Fe$_3$O$_4$F (C2/c) was studied in r2SCAN meta-GGA, where its heat of formation equals -1.79 eV per atom. AuCs$_6$O$_2$Cl (P$\bar{6}$m2) was studied in r2SCAN meta-GGA, where its heat of formation equals -1.21 eV per atom. Measurements on Fe3O4 (magnetite, α, Fd-3m) find a formation enthalpy of -1118.4 kJ/mol (298 K). Within r2SCAN+U, Fe$_3$O$_4$ (C2/m) is found to have a heat of formation of -1.58 eV per atom. Fe$_2$Cs$_2$O$_3$Se (Pnc2) was studied in r2SCAN meta-GGA, where its heat of formation equals -1.58 eV per atom.